Calculated properties

K2Li2ThS4 [C2/m, No. 12], point defect Ba_K, 1 in every 8 substituted by DFT-r2SCAN (remark: doubtful: the moment doesn't fit the electron count, so bands are partly filled on this k-mesh) => theoretical largest energy gap near the Fermi level 2.649 eV, theoretical highest occupied to lowest unoccupied eigenvalue gap 0.000 eV
TiMo2TaSe8 [Pmm2, No. 25], point defect Bi_Mo (site 2 of 2), 1 in every 8 substituted by rVV10 => substitution energy 2.5 eV
TiCuGeSi [P4/nmm, No. 129], point defect Si_Cu×, supercell of 32 atoms by r2SCAN+SOC => N(E) within ~0.4 eV of EF 0.289 states/eV per atom
SrCoSeO6 [P312, No. 149], point defect Sr_i×, supercell of 27 atoms by DFT-r2SCAN (remark: doubtful: the run may have ended in a false, metastable or unconverged electronic or spin state) => N(E) within ~0.4 eV of EF 0.249 states/eV per atom, spin polarization around the Fermi energy -6.31 %, net spin magnetic moment per cell 8.967 Bohr magnetons